DFT results

When Sr2Ca2MnTiGe2O12 (space group P1, triclinic) is calculated with r²SCAN, the heat of formation is -2.74 eV per atom.